Simulation summary

MgO in Fm-3m, Li on Mg's site next to N on O's site, charge +1, spin 1/2, about C1 symmetry, nucleus: O with 1 N at 1.44 Å, 1 Li at 1.92 Å and 3 Mg at 1.99 to 2.28 Å, 1.44 Å from the atom with the most spin by HSE06 (remark: this charge is never the stable one) -> ¹⁷O Fermi contact term -14.8 MHz, anisotropic part b of the ¹⁷O hyperfine interaction (A∥ = a_iso + 2b) -26.8 MHz, electric quadrupole interaction constant eQV_zz/h of O-17 -13.4 MHz, asymmetry parameter η 0.40, ∫(ρ↑ − ρ↓) dV over the atom's Voronoi cell 0.141 electrons, l = 0 projected spin population in the atom's PAW sphere 0.003 electrons
monoclinic gallium oxide, Te_{O}, charge +1, spin 1/2, on the O site with 3 Ga at a mean 1.91 Å, about Cs symmetry, nucleus: O with 4 Ga at 1.87 to 2.14 Å, 3.09 Å from the atom with the most spin by r²SCAN on HSE06 geometries (remark: this charge is never the stable one; in a test radical the isotropic part was over 25% off the all-electron value) -> ¹⁷O Fermi contact term -14.5 MHz, anisotropic part b of the ¹⁷O hyperfine interaction (A∥ = a_iso + 2b) -3.86 MHz